Calculated properties

With r2SCAN+rVV10, we obtain for sulfur-modified NiSi(010) (initially bare, 0.9 adsorbed S/nm², Pnma indexing with b as the smallest lattice constant) (1.13 nm² cell) (remark: a rebuilt layer, which a real surface needn't reach; from a provisional projection; the starting surface has a lower form) a mean ICOHP in the starting surface of the silicon–nickel back bonds that remain intact, surface Si subsequently bonded to 1 added S of -1.83 eV and a mean ICOHP of remaining silicon–nickel back bonds after the modification at surface Si attached to 1 added S of -2.09 eV.